DFT results

WVN₂ (P3m1, #156) | DFT-PBE | DOS at E_F 0.363 states/eV per atom
Zr3Ge3N8 (R-3m) | PET-OMat-S (machine-learned potential) | K_0 178 GPa
Cr3RuAs4 (P2/m) | DFT-PBEsol | calculated density 7.446 g cm⁻³ | average nearest-neighbor distance ⟨d_NN⟩ 2.490 Å | unit-cell edge length a 5.485 Å | b-axis length 3.663 Å | lattice parameter c 6.179 Å | angle β between the conventional lattice vectors a and c 90.29 deg
GaAlP2 (P-4m2), +1.2% biaxial strain in the (110) plane | GFN1-xTB (tight binding) | volume 22.2 Å³ per atom
CuPt-type GaAs₀.₅Sb₀.₅ | PET-MAD-S 1.6 (machine-learned potential) | volume 25.8 Å³ per atom
B-Nb₂O₅ (C2/c, #15), uniaxial strain ∥ [100]: -1.5% | DFT-PBEsol (remark: doubtful) | hole effective mass (harmonic mean over directions) 3.270 m_e
In4SiGe3O14 (R-3m), -2% uniaxial strain along [1-100] | PET-OMat-S (machine-learned potential) | strain energy E_s 2.586 meV per atom | uniaxial stress (+ tensile, − compressive) -4.003 GPa
LaFeNi₄ (P6̄m2, #187), under biaxial strain of +2.25% in the (0001) plane | DFT-PBEsol | unit-cell edge length a 5.080 Å | lattice parameter c 3.855 Å | calculated density 8.278 g cm⁻³ | average nearest-neighbor distance ⟨d_NN⟩ 2.506 Å | minimum distance from Ni to its nearest neighbors 2.420 Å | maximum distance from Ni to its first-shell neighbors 2.547 Å
GeSb₂S₄ (R3m, #160), pressure: 1.5 GPa | rVV10 | ΔV/V_0 -3.501 %
FePd₃Co₃Al (P4̄m2, #115) | optB86b-vdW | electronic density of states near the Fermi level (within about 0.2 eV) 0.926 states/eV per atom | spin polarisation in the vicinity of the Fermi level -57.26 % | largest on-site spin moment 2.929 μB
kyanite (Al₂SiO₅), uniaxial strain ∥ [001]: +2% | rigid-ion Morse (force field) | strain energy E_s 2.948 meV per atom | uniaxial stress (+ tensile, − compressive) 5.076 GPa
WMoS₃Te (P3m1, #156), under biaxial strain of +3% in the (0001) plane, other dimensions fixed | DFT (LDA) | strain energy E_s 25.92 meV per atom | average in-plane normal stress (+ tensile, − compressive) 7.324 GPa
CoCuMo₂ (P4/mmm, #123), with the lattice vectors of CoCuAl₂ | DFT-PBE | electronic density of states near the Fermi level (within about 0.2 eV) 1.393 states/eV per atom | average band velocity magnitude at E_F 2.726 10⁵ m/s | largest on-site spin moment 0.001 μB
AuCuSn₂ (R3̄, #148), under biaxial strain of -1% in the (0001) plane | DFT (LDA) | volume 19.7 Å³ per atom
VHfTaC₃ (P3̄m1, #164), ordered P3̄m1 structure with 17% unlike-atom pairs | DFT-PBE | calculated density 11.27 g cm⁻³ | average nearest-neighbor distance ⟨d_NN⟩ 2.201 Å | unit-cell edge length a 3.154 Å | lattice parameter c 30.53 Å
Si₂CGe (P4̄m2, #115), uniaxial strain ∥ [100]: -3% | DFT-PBE | lattice parameter c 5.161 Å | calculated density 3.851 g cm⁻³ | average nearest-neighbor distance ⟨d_NN⟩ 2.065 Å | minimum distance from Si to its nearest neighbors 1.963 Å | maximum distance from Si to its first-shell neighbors 2.007 Å | mean ε_trans 1.179 %
ordered HfS₁.₅Te₀.₅ (Ima2, #46) | DFT-PBE | calculated density 6.343 g cm⁻³ | average nearest-neighbor distance ⟨d_NN⟩ 2.611 Å | unit-cell edge length a 7.698 Å | b-axis length 10.63 Å | lattice parameter c 7.435 Å | mean distance d_avg of the 6 nearest atoms from the Hf site 2.648 Å
TaHf₃C₃Sn (P3m1, #156), pressure: 6 GPa | PET-OMAD-S (machine-learned potential) | volume 15.8 Å³ per atom
Pb₂SnTiO₆ (I4mm, #107) | DFT-PBEsol (remark: without LO-TO splitting) | ω_max(Γ) 780 cm^-1
Pt₁₀GaAlP₂ (Pmmm, #47), uniaxial strain ∥ [100]: +1.5% | SevenNet-0 (machine-learned potential) | strain energy E_s 0.826 meV per atom | uniaxial stress (+ tensile, − compressive) 1.112 GPa
YBi₂ (Cmce, #64) | DFT-PBE | electronic density of states near the Fermi level (within about 0.4 eV) 0.416 states/eV per atom
Ni9Al2Ge (P4/mmm) | DFT-r2SCAN (remark: doubtful) | electronic density of states near the Fermi level (within about 0.4 eV) 0.590 states/eV per atom | spin polarisation in the vicinity of the Fermi level -45.46 %
IrCo (R-3m) | MACE-MPA-0 (machine-learned potential) (remark: not the ground state) | formation energy per atom 0.05 eV/atom
BaTiS₃ (R3m, #160) | DFT-PBE | formation energy per atom -1.63 eV/atom